Simulation summary

## chalcopyrite ZnSiAs₂
revPBE results
formation energy per atom: -0.2 eV/atom
experiment: formation enthalpy = -92.9 kJ/mol

## Sm-211 (CuSm₂BaO₅)
HSEsol results
formation energy per atom: -2.8 eV/atom